{"compound": "KLaTiO4", "space_group": "I4mm", "method": "PBEsol", "unit cell dimension a [Å]": 3.844, "unit-cell edge length c [Å]": 12.67, "density [g/cm^3]": 5.142, "average nearest-neighbor distance [Å]": 2.102}
{"compound": "ZnSnCTe", "space_group": "I212121, orthorhombic", "system": "(001) biaxial strain, ε = +2%", "method": "PBE", "unit cell dimension a [Å]": 5.483, "lattice parameter b [Å]": 5.603, "unit-cell edge length c [Å]": 11.94, "density [g/cm^3]": 5.864, "average nearest-neighbor distance [Å]": 2.326, "d_min(Sn–first shell) [Å]": 2.249}
{"compound": "Bi4O4TeSe", "space_group": "Cmmm, orthorhombic", "system": "+2% uniaxial strain parallel to [010]", "method": "r2SCAN", "unit cell dimension a [Å]": 5.561, "lattice parameter b [Å]": 12.81, "unit-cell edge length c [Å]": 5.561, "density [g/cm^3]": 9.278, "average nearest-neighbor distance [Å]": 2.546, "d_min(Te–first shell) [Å]": 3.390}
{"compound": "SnGe3O8", "space_group": "P2", "system": "+2% uniaxial strain along [001]", "method": "PBEsol", "unit cell dimension a [Å]": 4.411, "lattice parameter b [Å]": 5.420, "unit-cell edge length c [Å]": 5.010, "density [g/cm^3]": 6.444, "average nearest-neighbor distance [Å]": 1.894, "d_min(O–first shell) [Å]": 1.861}
{"compound": "Ta3Nb2VN6", "space_group": "P3, trigonal", "system": "(0001) biaxial strain, ε = +2.4%", "method": "r2SCAN", "unit cell dimension a [Å]": 5.295, "unit-cell edge length c [Å]": 5.676, "density [g/cm^3]": 10.40, "average nearest-neighbor distance [Å]": 2.098, "d_min(Nb–first shell) [Å]": 2.077, "first-shell Nb bond distance (max.) [Å]": 2.179}
{"compound": "HfRuP", "space_group": "P-62m, hexagonal", "system": "(11-20) biaxial strain, ε = -2%", "method": "PBEsol", "unit cell dimension a [Å]": 6.304, "unit-cell edge length c [Å]": 3.669, "density [g/cm^3]": 12.03, "average nearest-neighbor distance [Å]": 2.480, "d_min(Hf–first shell) [Å]": 2.625, "first-shell Hf bond distance (max.) [Å]": 3.378, "experiment": "unstrained HfRuP (ordered Fe2P type, P-62m): a = 6.414, c = 3.753 Å"}
{"compound": "ordered Si0.5Ge0.25Sn0.25", "space_group": "P-4m2, tetragonal", "system": "-1% uniaxial strain parallel to [001]", "method": "r2SCAN", "unit cell dimension a [Å]": 4.093, "unit-cell edge length c [Å]": 5.743, "density [g/cm^3]": 4.272, "average nearest-neighbor distance [Å]": 2.471, "d_min(Sn–first shell) [Å]": 2.563, "first-shell Sn bond distance (max.) [Å]": 2.563}
{"compound": "V2AlC MAX phase", "space_group": "P63/mmc", "system": "+2% biaxial strain in the (0001) plane", "method": "r2SCAN", "unit cell dimension a [Å]": 2.945, "unit-cell edge length c [Å]": 12.95, "density [g/cm^3]": 4.810, "average nearest-neighbor distance [Å]": 2.202, "d_min(Al–first shell) [Å]": 2.731, "first-shell Al bond distance (max.) [Å]": 2.945, "experiment": "unstrained V2AlC (P63/mmc): a = 2.916, c = 13.13 Å, density = 4.81 g/cm³ (polycrystal)"}